1. an O vacancy with 2 N in place of 2 O beside it near the interface of amorphous HfO2 on amorphous In3GaZn2O8, 0.5 Å into the amorphous In3GaZn2O8 from interface 1: r²SCAN (remark: one site in one model; a metastable level in HSE06; the glass itself may hold the carrier; a nearby site is lower; a lower state of another sort isn't counted; the defect moves or rebonds away from this site; includes a wider rearrangement of the stack; the same calculation in HSE06 missed its lab check) (+2/+1) charge transition level above the a-In₃GaZn₂O₈ VBM 1.13 eV
2. an O vacancy with 2 N in place of 2 O beside it near the interface of amorphous Al2O3 on amorphous In3GaZn2O8, 0.4 Å into the amorphous In3GaZn2O8 from interface 1: TASK (remark: one site in one model; includes a wider rearrangement of the stack; the same calculation in HSE06 missed its lab check) (+1/0) charge transition level above the a-In₃GaZn₂O₈ VBM 1.05 eV